Simulation summary

formula; case; functional; remark; standard half-cell reduction potential versus SHE [V]
the aqueous half-reaction [Fe(NH2OH)(H2O)5]³⁺ + e⁻ ⇌ [Fe(NH2OH)(H2O)5]²⁺; ligand, in any protonation state: hydroxylamine; PBE0-D3(BJ)/SMD//B3LYP-D4 with 12 explicit outer waters; the method's mean absolute error on like measurements is 0.19 V; 0.85
aqueous half-reaction [Ru(NH2OH)(H2O)5]³⁺ + e⁻ ⇌ [Ru(NH2OH)(H2O)5]²⁺; ligand, in any protonation state: hydroxylamine; LC-ωPBE-D3(BJ)/SMD//B3LYP-D4 with no outer waters and a literature proton hydration energy; "the same calculation in ωB97M-V/SMD missed its lab check; the method's mean absolute error on like measurements is 0.44 V"; 0.75
the aqueous half-reaction [VOF3(OH)(H2O)]⁻ + H⁺ + e⁻ ⇌ [VOF3(H2O)]⁻ + H2O; -; r2SCAN-D4/SMD//B3LYP-D4 with no outer waters; "the same calculation in ωB97M-V/SMD missed its lab check; the method's mean absolute error on like measurements is 0.26 V"; 0.39
aqueous half-reaction [Fe(OH)3(H2O)3] + H⁺ + e⁻ ⇌ [Fe(OH)2(H2O)3] + H2O; -; LC-ωPBE-D3(BJ)/SMD//B3LYP-D4 with no outer waters; "the same calculation in ωB97M-V/SMD missed its lab check; the method's mean absolute error on like measurements is 0.44 V"; 0.95
aqueous half-reaction [CrO2F3(OH)]²⁻ + 3 H⁺ + 3 e⁻ ⇌ [CrF3(OH)2(H2O)]²⁻; -; r2SCAN-D4/SMD//B3LYP-D4 with 12 explicit outer waters; the method's mean absolute error on like measurements is 0.30 V; 1.27
aqueous half-reaction [MoO2Cl(OH)(H2O)2] + H⁺ + e⁻ ⇌ [MoOCl(OH)2(H2O)2]; -; ωB97M-V/C-PCM//B3LYP-D4 with no outer waters; the same calculation in ωB97M-V/SMD missed its lab check; 0.42
the aqueous half-reaction [Sb(OH)4(H2O)2]⁺ + 2 H⁺ + 2 e⁻ ⇌ [Sb(OH)2(H2O)2]⁺ + 2 H2O; -; ωB97M-V/SMD//B3LYP-D4 with 12 explicit outer waters; the method's mean absolute error on like measurements is 0.19 V; 0.64
cathodic half-reaction converting [Co(C2H6O7P2)(H2O)4]⁺ to neutral [Co(C2H6O7P2)(H2O)4] in aqueous media; ligand, in any protonation state: 1-hydroxyethane-1,1-diphosphonate; r2SCAN-D4/SMD//B3LYP-D4 with no outer waters and a literature proton hydration energy; "the same calculation in ωB97M-V/SMD missed its lab check; the method's mean absolute error on like measurements is 0.26 V"; 1.23
aqueous half-reaction [Cr(H2O)6]³⁺ + e⁻ ⇌ [Cr(H2O)6]²⁺; -; r2SCAN-D4/SMD//B3LYP-D4 with no outer waters and a literature proton hydration energy; "the same calculation in ωB97M-V/SMD missed its lab check; the method's mean absolute error on like measurements is 0.26 V"; -0.11
reduction half-reaction [Ce(OH)3(H2O)4]⁺ + H⁺ + e⁻ ⇌ [Ce(OH)2(H2O)5]⁺ in aqueous solution; -; LC-ωPBE-D3(BJ)/SMD//B3LYP-D4 with no outer waters; "the same calculation in ωB97M-V/SMD missed its lab check; the method's mean absolute error on like measurements is 0.44 V"; 1.61
aqueous half-reaction [Cu(S2O3)(H2O)3] + e⁻ ⇌ [Cu(S2O3)(H2O)3]⁻; ligand, in any protonation state: thiosulfate; LC-ωPBE-D3(BJ)/SMD//B3LYP-D4 with no outer waters and a literature proton hydration energy; "the same calculation in ωB97M-V/SMD missed its lab check; the method's mean absolute error on like measurements is 0.44 V"; 0.49
aqueous half-reaction [MoO3(OH)]⁻ + H2O + H⁺ + e⁻ ⇌ [MoO(OH)4]⁻; -; LC-ωPBE-D3(BJ)/SMD//B3LYP-D4 with no outer waters; "the same calculation in ωB97M-V/SMD missed its lab check; the method's mean absolute error on like measurements is 0.44 V"; 0.00
the aqueous half-reaction [Co(NH3)2(H2O)4]³⁺ + e⁻ ⇌ [Co(NH3)2(H2O)4]²⁺; -; ωB97M-V/SMD//B3LYP-D4 with 12 explicit outer waters; the method's mean absolute error on like measurements is 0.19 V; 1.34
aqueous half-reaction [VF3(H2O)3] + e⁻ ⇌ [VF3(H2O)3]⁻; -; PBE0-D3(BJ)/SMD//B3LYP-D4 with no outer waters and a literature proton hydration energy; "the same calculation in ωB97M-V/SMD missed its lab check; the method's mean absolute error on like measurements is 0.38 V"; -1.55
aqueous half-reaction [Cu(C10H12N2O8)]²⁻ + H2O + e⁻ ⇌ [Cu(C10H12N2O8)(H2O)]³⁻; ligand, in any protonation state: ethylenediaminetetraacetate; PBE0-D3(BJ)/SMD//B3LYP-D4 with 12 explicit outer waters; the method's mean absolute error on like measurements is 0.19 V; -0.57
the aqueous half-reaction [MoOF2(OH)(H2O)2] + e⁻ ⇌ [MoF2(OH)3(H2O)]⁻; -; ωB97M-V/SMD//B3LYP-D4 with no outer waters and a literature proton hydration energy; "this method missed its lab check; the method's mean absolute error on like measurements is 0.49 V; a structure keeps a stray imaginary mode"; -0.35
the aqueous half-reaction [RuF2(OH)2(H2O)2] + H⁺ + e⁻ ⇌ [RuF2(OH)(H2O)3]; -; PBE0-D3(BJ)/SMD//B3LYP-D4 with no outer waters; "the same calculation in ωB97M-V/SMD missed its lab check; the method's mean absolute error on like measurements is 0.38 V"; 0.51
aqueous half-reaction [Pd(OH)4(H2O)2] + 2 e⁻ ⇌ [Pd(OH)4]²⁻ + 2 H2O; -; DLPNO-CCSD(T)/CBS//B3LYP-D4 plus ωB97M-V/SMD solvation with no outer waters and a literature proton hydration energy; "the same calculation in ωB97M-V/SMD missed its lab check; the method's mean absolute error on like measurements is 0.29 V"; 0.79
aqueous half-reaction [Fe(C2H9N2)(OH)(H2O)4]³⁺ + e⁻ ⇌ [Fe(C2H8N2)(H2O)4]²⁺ + H2O; ligand, in any protonation state: ethylenediamine; r2SCAN-D4/SMD//B3LYP-D4 with 12 explicit outer waters; the method's mean absolute error on like measurements is 0.30 V; 0.26
aqueous half-reaction [MoO2(H2O)4]²⁺ + e⁻ ⇌ [MoO(OH)2(H2O)3]⁺; -; r2SCAN-D4/SMD//B3LYP-D4 with 12 explicit outer waters; the method's mean absolute error on like measurements is 0.30 V; 0.10
the aqueous half-reaction [NiCl2(H2O)4]⁺ + e⁻ ⇌ [NiCl2(H2O)4]; -; LC-ωPBE-D3(BJ)/SMD//B3LYP-D4 with no outer waters and a literature proton hydration energy; "the same calculation in ωB97M-V/SMD missed its lab check; the method's mean absolute error on like measurements is 0.44 V; spin-contaminated"; 2.19
aqueous half-reaction [Fe(CN)5(H2O)]²⁻ + e⁻ ⇌ [Fe(CN)5(H2O)]³⁻; ligand, in any protonation state: cyanide; r2SCAN-D4/SMD//B3LYP-D4 with 12 explicit outer waters; "the method's mean absolute error on like measurements is 0.30 V; a species may have a lower form"; 0.44
aqueous half-reaction [Sn(HPO4)(OH)4(H2O)]²⁻ + 2 H⁺ + 2 e⁻ ⇌ [Sn(HPO4)(OH)2]²⁻ + 3 H2O; ligand, in any protonation state: phosphate; PBE0-D3(BJ)/SMD//B3LYP-D4 with no outer waters; "the same calculation in ωB97M-V/SMD missed its lab check; the method's mean absolute error on like measurements is 0.38 V"; 0.23
the aqueous half-reaction [CrO2(OH)2] + 2 H2O + 3 H⁺ + 3 e⁻ ⇌ [Cr(OH)3(H2O)3]; -; LC-ωPBE-D3(BJ)/SMD//B3LYP-D4 with no outer waters; "the same calculation in ωB97M-V/SMD missed its lab check; the method's mean absolute error on like measurements is 0.44 V"; 1.23
the aqueous half-reaction [Ge(OH)5]⁻ + 2 H⁺ + 2 e⁻ ⇌ [Ge(OH)3]⁻ + 2 H2O; -; LC-ωPBE-D3(BJ)/SMD//B3LYP-D4 with no outer waters; "the same calculation in ωB97M-V/SMD missed its lab check; the method's mean absolute error on like measurements is 0.44 V"; -0.21
the aqueous half-reaction [Co(NH3)3(H2O)3]³⁺ + e⁻ ⇌ [Co(NH3)3(H2O)3]²⁺; -; PBE0-D3(BJ)/SMD//B3LYP-D4 with no outer waters and a literature proton hydration energy; "the same calculation in ωB97M-V/SMD missed its lab check; the method's mean absolute error on like measurements is 0.38 V; a species may have a lower form"; 1.56
the aqueous half-reaction [Au(OH)2(H2O)2]⁺ + 2 e⁻ ⇌ [Au(OH)2]⁻ + 2 H2O; -; ωB97M-V/SMD//B3LYP-D4 with no outer waters and a literature proton hydration energy; "this method missed its lab check; the method's mean absolute error on like measurements is 0.49 V"; 1.27
the aqueous half-reaction [RuF(OH)(H2O)4]²⁺ + e⁻ ⇌ [RuF(OH)(H2O)4]⁺; -; r2SCAN-D4/SMD//B3LYP-D4 with no outer waters and a literature proton hydration energy; "the same calculation in ωB97M-V/SMD missed its lab check; the method's mean absolute error on like measurements is 0.26 V"; 0.96
the aqueous half-reaction [WO2(OH)(H2O)3]⁺ + e⁻ ⇌ [WO(OH)3(H2O)2]; -; ωB97M-V/C-PCM//B3LYP-D4 with no outer waters and a literature proton hydration energy; the same calculation in ωB97M-V/SMD missed its lab check; 0.15
the aqueous half-reaction [RuF3(H2O)3]⁺ + e⁻ ⇌ [RuF3(H2O)3]; -; ωB97M-V/SMD//B3LYP-D4 with 12 explicit outer waters; the method's mean absolute error on like measurements is 0.19 V; 1.41
the aqueous half-reaction [VO2Cl2]⁻ + H2O + e⁻ ⇌ [VOCl2(OH)2]²⁻; -; PBE0-D3(BJ)/SMD//B3LYP-D4 with 12 explicit outer waters; the method's mean absolute error on like measurements is 0.19 V; 0.56
aqueous half-reaction [Co(C2H8N2)(H2O)4]³⁺ + e⁻ ⇌ [Co(C2H8N2)(H2O)4]²⁺; ligand, in any protonation state: ethylenediamine; ωB97M-V/SMD//B3LYP-D4 with 12 explicit outer waters; the method's mean absolute error on like measurements is 0.19 V; 1.16